Computed values

Task: estimate the PBEsol+D3(BJ) result for the neutral As_i defect in Al3Ga3As4Bi2 in #8 (48-atom cell, from the pure elements) (remark: doubtful: it includes the strain energy of another functional's geometry).
Answer: defect formation energy 1.5 eV

Task: estimate the DFT (PBE) result for a (11-20) slab of MgZnO2 in #166 (7.5 Å film).
Answer: E_vac − E_VBM 4.3 eV

Task: estimate the TPSS result for Hf4Ta3NbRe4 in #10.
Answer: average DOS within approximately ±0.4 eV of the Fermi level 0.498 states/eV per atom

Task: estimate the hybrid DFT (HSE06) result for a (010) slab of marcasite-type OsP2 (14.7 Å film).
Answer: CBM depth below vacuum 4.7 eV

Q: What does HSEsol give for a neutral Cr-on-Si antisite in a sheet of CrSiTe3 (30-atom cell)?
A: The theoretical largest energy gap near the Fermi level is 0.650 eV, the theoretical HOMO-LUMO gap is 0.650 eV, the total magnetic moment per cell is 20 μ_B and the maximum spin magnetic moment on a single atom is 3.453 μ_B.

Task: estimate the DFT (PBEsol) result for the Br_Te defect (site 1 of 3) in a sheet of Sb4S3Te3 (1 in 6) (remark: doubtful).
Answer: total magnetic moment per cell 0.318 μ_B and maximum spin magnetic moment on a single atom 0.020 μ_B

Q: What does SevenNet-l3i5+D3(BJ) (machine-learned potential) give for GeSnSiN4 in #6?
A: The K0 is 163 GPa.

Q: What does PET-OMat-S (machine-learned potential) give for PtNiCuZn in Pmm2?
A: The K0 is 164 GPa.

Task: estimate the PET-MAD-S 1.6 (machine-learned potential) result for the (11-20) surface of Ge3C in P3m1 (5.4 Å film).
Answer: surface energy σ 0.7 J/m^2

Task: estimate the SevenNet-l3i5 (machine-learned potential) result for Sc2GeSiO7 in Cm.
Answer: G_VRH 59.59 GPa, E_Hill 157.5 GPa, Voigt-Reuss-Hill Poisson ratio ν_VRH 0.322, longitudinal acoustic velocity (polycrystalline average) 7.819 km s⁻¹, S-wave velocity of the polycrystalline material 4.010 km s⁻¹ and Debye temperature from elastic wave velocities 578.8 K

Task: estimate the DFT (r2SCAN) result for MoRuNi in #12.
Answer: minimum atomic pair distance r_min 2.566 Å

Task: estimate the DFT (PBEsol) result for a (11-20) slab of Al2PSb in #156 (8.2 Å film).
Answer: theoretical energy band gap 1.2 eV

Q: What does DFT (PBE) give for InGa2N3 in #36?
A: The lattice constant a is 3.327 Å, the lattice parameter b is 17.52 Å, the cell parameter along the c axis is 5.386 Å, the D_calc is 6.267 g/cc, the nearest-neighbor distance averaged over all atoms is 1.998 Å and the average distance from N to its 4 nearest neighbors is 2.045 Å.

Q: What does DFT (PBE) give for N substituting for C (site 2 of 2) in HfC in P63mc (1 in 16)?
A: The substitution energy E_sub is -2.4 eV.

Task: estimate the DFT (PBE) result for CaZn2AsBi in #156.
Answer: V/N 25 A^3/atom

Task: estimate the DFT (PBE) result for the (001) surface of Ta2CrSi6 in C222 (19.4 Å film) (remark: doubtful).
Answer: WF 4.0 eV